First-principles data

## gas-phase silylation reaction SiH$_{2}$I$_{2}$ + Si$_{2}$H$_{6}$ → SiH$_{3}$SiH$_{2}$I + SiH$_{3}$I
ωB97X-D3(BJ) results
298 K reaction entropy at 1 bar: 11.3 J/(mol K)
zero-point energy correction to the reaction enthalpy: 0.8 kJ/mol

## hexagonal LuIrSn (P-62m), relaxed using the r2SCAN functional
PBEsol results
specific Sharvin conductance, (0001) plane: 0.610 ×10¹⁵ S/m²
specific Sharvin conductance, (10-10) plane: 0.315 ×10¹⁵ S/m²
specific Sharvin conductance, (11-20) plane: 0.316 ×10¹⁵ S/m²
specific Sharvin conductance, (10-11) plane: 0.556 ×10¹⁵ S/m²

## AlN, interstitial hydrogen atom adjacent to an aluminum vacancy defect, charge -1, spin 1/2, about Cs symmetry, nucleus: N with 4 Al at 1.89 to 1.90 Å, 2.88 Å from the atom with the most spin
HSE06 results
¹⁴N principal hyperfine coupling constant (smallest in magnitude): 1.66 MHz
principal component of A(¹⁴N) with the second-largest magnitude: 1.70 MHz
largest-magnitude principal value of the ¹⁴N hyperfine tensor: 8.29 MHz
core polarisation term of the ¹⁴N isotropic HFCC: -2.02 MHz

## OH-terminated amorphous Al$_{2}$O$_{3}$ (7.2 OH nm⁻²), reaction O-H* + MoO2Cl2 → O-MoO2Cl* + HCl at a full inhibitor layer of tris(dimethylamino)(methyl)silane (bound by SiMe(NMe2)3 + H* → SiC5H15N2* + C2H7N; 1.8 per nm²), less one molecule per cell,, supercell area 1.11 nm², p$_{gas}$ = 10 Pa
transition-state theory on optB88-vdW//r2SCAN+rVV10 results
remark: not checked against measurements; one patch of a glass that a learned potential made; other bonds change too; the slab has a lower form; with estimated vibrations
log10 of the net rate per site in s⁻¹ at 250 °C, ignoring competing reactions: 4.2
log10 of the net rate per site in s⁻¹ at 400 °C, ignoring competing reactions: 4.2
log10 of the net rate per site in s⁻¹ at 550 °C, ignoring competing reactions: 4.1

## O-deficient site (V_O) with 2 H added, close to the a-Al$_{2}$O$_{3}$/a-InGaZnO$_{4}$ interface, depth in a-Al$_{2}$O$_{3}$ = 5.1 Å, relative to interface 2
r2SCAN results
remark: one site in one model; includes a wider rearrangement of the stack; a lower structure may be missing; the passivant doesn't stay bonded at the defect; an unsure charge correction; not checked against measurements
E$_{b}$ (positive = bound) vs. 2 isolated interstitial H atoms 5.2 Å into a-Al$_{2}$O$_{3}$, E$_{F}$ at the VBM of a-InGaZnO$_{4}$: -0.14 eV
E$_{bind}$ (>0 if bound) with respect to 2 separate H_i at 5.2 Å inside a-Al$_{2}$O$_{3}$, E$_{F}$ at the a-InGaZnO$_{4}$ mid-gap: -0.14 eV
E$_{b}$ (positive = bound) vs. 2 isolated interstitial H atoms 5.2 Å into a-Al$_{2}$O$_{3}$, E$_{F}$ at the CBM of a-InGaZnO$_{4}$: -0.14 eV

## cubic Pt (Fm-3m), Au_Pt at the ISF on the (111) plane
RPBE on r2SCAN geometries results
remark: not checked against measurements
ΔE$_{seg}$ (site adjacent to the fault plane, nearest position, negative = segregation favored): -0.067 eV

## superlattice of alternating rutile TiO$_{2}$ and HfO$_{2}$ layers in the (100) orientation, 2 and 1 cation planes in turn, stress-free, space group Pnn2, the ideal rutile cell's axes, single domain at 0 K and fixed strain
LDA results
remark: the same calculation in r2SCAN+rVV10 missed its lab check; the rutile cell can't hold a distortion that may lower it; the cell is polar, so this may be a frozen ferroelectric's response; undoped rutile TiO2 comes out much too soft
secant permittivity along the layer normal between ±1 MV/cm: 52.8
ΔP$_{⊥}$ at an out-of-plane field of 1 MV/cm: 4.59 μC/cm²
stored energy density U at 1 MV/cm along the stacking direction: 2.28 J/cm³

## gaseous Co(CO)3
ωB97M-V//ωB97X-D3(BJ) results
ground-state multiplicity: 2

## gas-phase reaction SiHMe3 + NH3 → SiHMe2(NH2) + CH4
ωB97M(2)//PBE0-D3(BJ) results
ΔH$_{rxn}$ at 298 K: -56.0 kJ/mol

## clean Cu(111) vs. methylated amorphous SiO$_{2}$ as a proxy for SiOCH, with Si-CH$_{3}$ and OH densities of 2.8 and 1.4 nm⁻², initial uptake of tricarbonyl(1,3-cyclohexadiene)ruthenium after the inhibitor bis(dimethylamino)dimethylsilane (100 Pa; a layer with a one-molecule gap in each cell wherever it stays, which leaves SiOCH with none), precursor pressure of 10 Pa
transition-state theory on rev-vdW-DF2//r2SCAN+rVV10 (no better than guessing on published processes) results
remark: this method missed its lab check on sticking probabilities; first steps on ideal surfaces, not a film's selectivity; one patch of a glass that a learned potential made; the limits are for a further step that takes 1 s or no time; the slab may have a lower form; this approach missed its lab check on selectivity
lower bound on the orders of magnitude by which uptake is faster on Cu(111) than on SiOCH at 150 °C: 12.0
lower bound on the orders of magnitude by which uptake is faster on Cu(111) than on SiOCH at 250 °C: 7.8
lower bound on the orders of magnitude by which uptake is faster on Cu(111) than on SiOCH at 350 °C: 4.9
upper bound of log_10(r_Cu(111)/r_SiOCH), r = uptake rate, at 150 °C: 17.6
upper bound of log_10(r_Cu(111)/r_SiOCH), r = uptake rate, at 250 °C: 15.2
upper bound of log_10(r_Cu(111)/r_SiOCH), r = uptake rate, at 350 °C: 13.3

## beta-Ga2O3 (C2/m), Hf on Ga's site, octahedral Ga site, charge +1, no free-carrier scattering, 1e20 defects/cm³
HSE06 (partly with r2SCAN force constants) + T-matrix and Boltzmann transport results
remark: the same calculation in r2SCAN missed its lab check on dopants that give free carriers; the defect's scattering is probably a little low; the longest shear waves are probably too slow
mean inverse phonon lifetime at 1 THz from defect-induced force-constant changes alone: 0.072 ns⁻¹

## glassy MgSiO$_{3}$, reaction Si-O + HF → Si-F + H-O of one molecule with one Si-O bond, one representative site: d(Si–O) = 1.61 Å, attacked Si neighbors 4 O, leaving O neighbors 2 Si + 1 Mg, ∠Si–O–X = 126°, 130° from this bond
r2SCAN+rVV10 results
remark: a learned potential made the glass; other bonds change too; the attacked bond doesn't fully break
reaction-energy zero-point correction ΔZPE (free gas and pristine glass as reference): 0.12 eV

## monoclinic ordered In$_{0.125}$Al$_{0.875}$N (Cm), cobalt-for-aluminum substitution, ordered alloy, 4b site with 4 N nearest neighbors at an average distance of 1.89 Å, Δμ_Co = -0.07 eV and Δμ_Al = -3.06 eV relative to the elemental phases
r2SCAN with HSE06 band edges results
remark: not checked against measurements
formation energy at the VBM for charge state +2: 0.00 eV
formation energy at the VBM for charge state +1: 0.50 eV
formation energy at the VBM for charge state 0: 1.55 eV
formation energy at the VBM for charge state -1: 4.03 eV
formation energy at the VBM for charge state -2: 9.04 eV
formation energy with the Fermi level at midgap: 1.55 eV

## non-crystalline In-Ga oxide of metal composition In:Ga = 1:5, O atom (bonded to 3 Ga at 1.81 to 1.98 Å) (the lower in coupling of 2 such), pristine, quenched model 2
HSE06 on r2SCAN geometries results
remark: such values missed their lab check; a learned potential made the glass; the sign means little, as η is near 1
electric quadrupole coupling constant C_Q of the O-17 nucleus: -3.96 MHz

## asymmetric 65° grain boundary (5 -2 11)/(-6 -1 9) in D022 Al3Ti
RPBE results
remark: not checked against measurements
grain boundary formation energy: 1.09 J m⁻²

## gas-phase silylation reaction HfF$_{4}$ + Si$_{2}$H$_{6}$ → Hf(SiH$_{3}$)F$_{3}$ + SiH$_{3}$F
CCSD(T)//ωB97X-D3(BJ) results
remark: not checked against measurements
Δ$_{r}$H(298 K): 91.5 kJ/mol